CoCuO4 (Cmmm), (100) surface, 9.1 Å film
functional: GGA-PBEsol
WF: 7.50 eV

Hf2TeSe3 (P-3m1), sheet, 1 layer
functional: PBE+D3(BJ)
WF: 5.01 eV

ε-Au<sub>3</sub>In, (100)-oriented surface, d<sub>slab</sub> = 7.1 Å
functional: GGA-PBEsol
WF: 4.86 eV

TaSTe (I-4m2), (001)-oriented surface, d<sub>slab</sub> = 5.2 Å
functional: r²SCAN
WF: 4.84 eV

epsilon-Ti2N (P42/mnm), (100) surface, 12.4 Å film
functional: LDA
WF: 3.46 eV

RuCoNi (P3m1), (11-20)-oriented surface, d<sub>slab</sub> = 5.1 Å
functional: r²SCAN
remark: doubtful
WF: 4.40 eV

L11 NiCu, (11-20)-oriented surface, d<sub>slab</sub> = 7.4 Å
functional: GGA-PBEsol
WF: 4.62 eV

TiIrSi<sub>2</sub>, thin (010)-oriented layer, thickness: approx. 9 Å, indexing: ordered cell, substitution: Ge for outermost Si
functional: GGA-PBEsol
WF: 4.61 eV

Ti4O5 (I4/m), (100) surface, 10.0 Å film
functional: GGA-PBE
WF: 2.51 eV

TaW<sub>2</sub>, thin (10-10)-oriented layer, ~8 Å thick ({211} of the parent cubic lattice), outermost W replaced by Re
functional: GGA-PBEsol
WF: 4.74 eV

Cu2Al3, (0001) film, about 10 Å thick, with Ir for the outermost Al
functional: GGA-PBEsol
WF: 4.82 eV

NiFe (R-3m), (11-20)-oriented surface, d<sub>slab</sub> = 7.4 Å
functional: GGA-PBE
WF: 3.75 eV